r2SCAN+rVV10//PBE0-D3(BJ) gives the gas-phase reaction SiH3F → SiH2F + H (remark: not checked against measurements) an enthalpy of reaction at 298 K of 374.0 kJ mol⁻¹. ωB97M-V//ωB97X-D3(BJ) predicts that SiH2I2 + BH3 → SiH3I + BH2I (gas-phase ligand exchange) (remark: not checked against measurements) has a ΔH_rxn at 298 K of 3.6 kJ mol⁻¹, a ΔrG(100 °C, 1 bar) of -0.9 kJ mol⁻¹, a ΔrG(200 °C, 1 bar) of -2.2 kJ mol⁻¹, a ΔrG(300 °C, 1 bar) of -3.6 kJ mol⁻¹ and a ΔrG(400 °C, 1 bar) of -5.0 kJ mol⁻¹. rev-vdW-DF2//PBE0-D3(BJ) gives the gas-phase reaction CH3N(CH3)CH2CHNCH3 → CH3N(CH3)CH2CHN + CH3 (remark: not checked against measurements) an enthalpy of reaction at 298 K of 302.0 kJ mol⁻¹. CCSD(T)//ωB97X-D3(BJ) predicts that Ga(CH3)3 + AlH(CH3)2 → GaH(CH3)2 + Al(CH3)3 (gas-phase ligand exchange) (remark: not checked against measurements) has a ΔH_rxn at 298 K of -7.4 kJ mol⁻¹. ωB97M(2)//PBE0-D3(BJ) predicts that the gas-phase reaction Al(N(CH3)2)2F → Al(N(CH3)2)(CH3N)F + CH3 (remark: not checked against measurements) has an enthalpy of reaction at 298 K of 372.5 kJ mol⁻¹. ωB97M(2)//PBE0-D3(BJ) predicts that the gas-phase reaction ScCl3 → ScCl2 + Cl (remark: not checked against measurements) has an enthalpy of reaction at 298 K of 494.6 kJ mol⁻¹. r2SCAN-D4//PBE0-D3(BJ) predicts that the gas-phase reaction Ru(EtCp)(dmpd) + H2 → Ru(EtCp)H + Hdmpd (dmpd: 2,4-dimethylpentadienyl) (remark: not checked against measurements) has an enthalpy of reaction at 298 K of 281.4 kJ mol⁻¹. PBE0-D3(BJ) gives the gas-phase reaction Sn(OiPr)4 + H2S → Sn(OiPr)3(SH) + iPrOH (remark: not checked against measurements) an enthalpy of reaction at 298 K of -36.9 kJ mol⁻¹ and an entropy change of the reaction at 298 K and 1 bar of 55 J/(mol K).